Compound; System; Theory; Remark; Dopant-induced potential step at the SiO2/Si interface (positive when SiO2 bands rise relative to Si) [eV]
Ga-for-Si substitution at the graded interface of SiO2 with (001)-oriented Si; 1.69×10¹⁴ per cm²; HSE; "includes band bending; an idealized interface; this method failed its lab check"; 0.41